First-principles data

| formula | space group | theory | result |
|---|---|---|---|
| BiTaO4 | Pnc2 | r2SCAN + spin-orbit coupling | spin splitting of the valence band 51 meV; conduction-band spin splitting 300 meV |
| W2Ru5AlB2 | P4/mbm | r2SCAN | CIE L* 79; redness (a*) 0.00; yellowness (b*) 2; C* (CIELAB color) 2 |